Computed values

compound & case & method & remark & result \\
\hline
InGaZnO$_{4}$ (amorphous, quench rate = 270 K/ps) & Zn atom (bonded to 4 O at 1.91 to 1.95 Å), undefected host, quenched structure no. 3 & LAK on r2SCAN geometries & such values missed their lab check; a learned potential made the glass & ⁶⁷Zn quadrupole coupling C_Q (eQV_zz/h) 13.2 MHz \\
In-Ga-Zn oxide (amorphous, 3:1:2 metal atomic ratio) & Zn atom (bonded to 4 O; 2.05 Å from the defect) at an O vacancy (charge 0; the missing O was bonded to 2 In, 1 Ga and 1 Zn; nearest metals Ga at 1.5 Å, In at 1.9 Å, Zn at 2.0 Å, In at 2.6 Å and Ga at 3.0 Å) & r2SCAN & such values missed their lab check; a learned potential made the glass & ⁶⁷Zn quadrupole coupling C_Q (eQV_zz/h) 28.1 MHz; quadrupole asymmetry parameter η 0.59 \\
In-Ga-Zn oxide (amorphous, 1:1:4 metal atomic ratio) & Zn atom (bonded to 4 O at 1.89 to 2.03 Å), undefected host, quenched structure no. 4 & r2SCAN & such values missed their lab check; a learned potential made the glass; the sign means little, as η is near 1 & ⁶⁷Zn quadrupole coupling C_Q (eQV_zz/h) -21.4 MHz; quadrupole asymmetry parameter η 0.90 \\
amorphous Ga-Zn oxide (Ga:Zn = 1:2) & Zn atom (bonded to 4 O; 2.94 Å from the defect) at an O vacancy holding two H (charge +2; as one H on metal and a hydroxyl; the missing O was bonded to 1 Ga and 3 Zn; nearest metals Ga at 1.9 Å, Zn at 1.9 Å, Zn at 2.1 Å, Zn at 2.8 Å and Zn at 3.3 Å) & HSE06 on r2SCAN geometries & such values missed their lab check; a learned potential made the glass & ⁶⁷Zn quadrupole coupling C_Q (eQV_zz/h) -34.2 MHz \\
In-Ga-Zn oxide (amorphous, 2:3:1 metal atomic ratio) & Zn atom (bonded to 4 O; 3.95 Å from the defect) at an O vacancy holding one H (charge +1; as H on metal; the missing O was bonded to 2 In and 1 Ga; nearest metals Ga at 1.7 Å, In at 2.1 Å, In at 3.3 Å, In at 3.5 Å and Ga at 3.6 Å) & HSE06 on r2SCAN geometries & such values missed their lab check; a learned potential made the glass & ⁶⁷Zn quadrupole coupling C_Q (eQV_zz/h) -21.7 MHz \\
In-Ga-Zn oxide (amorphous, 2:1:3 metal atomic ratio) & Zn atom (bonded to 4 O; 3.46 Å from the defect) at an O vacancy holding two H (charge +2; as one H on metal and a hydroxyl; the missing O was bonded to 1 In and 2 Zn; nearest metals Zn at 1.9 Å, In at 2.2 Å, Zn at 2.4 Å, In at 3.1 Å and Zn at 3.6 Å) & HSE06 on r2SCAN geometries & such values missed their lab check; a learned potential made the glass & ⁶⁷Zn quadrupole coupling C_Q (eQV_zz/h) 17.7 MHz \\
amorphous In-Zn oxide (In:Zn = 1:1) & Zn atom (bonded to 4 O at 1.93 to 2.02 Å) (the lower in coupling of 2 such), defect-free, quenched sample 1 & r2SCAN with semicore states & such values missed their lab check; a learned potential made the glass & ⁶⁷Zn quadrupole coupling C_Q (eQV_zz/h) -16.3 MHz \\
amorphous In-Ga-Zn oxide (In:Ga:Zn = 1:2:1) & Zn atom (bonded to 4 O; to 5 O without the defect; 2.53 Å from the defect) at an O vacancy holding one H (charge -1; as H on metal; the missing O was bonded to 1 In, 1 Ga and 1 Zn; nearest metals Ga at 1.7 Å, In at 2.1 Å, Zn at 2.5 Å, Ga at 2.9 Å and Ga at 3.1 Å) & r2SCAN & such values missed their lab check; a learned potential made the glass; it may ionize in a larger cell; metals trap two of the electrons, and in HSE06 such forms are almost never as stable as charge +1 & ⁶⁷Zn quadrupole coupling C_Q (eQV_zz/h) -31.8 MHz; quadrupole asymmetry parameter η 0.86 \\